Simulation summary

One impact of a neutral 50 eV Ar atom on bare α-quartz SiO2(0001) with surface bonds closed into ≡Si–O–Si≡ bridges (impacting along the normal, in-plane distances 1.66 Å from the uppermost O and 1.59 Å from an O 0.2 Å below the top, at 0 K, when the force on the projectile peaks) was studied in r²SCAN molecular dynamics (remark: the total energy wasn't well conserved; one trajectory, not a mean), where its kinetic energy of the projectile equals 20.38 eV.